- AlPt5P (P4/mmm): TM average volume per atom 15 A^3/atom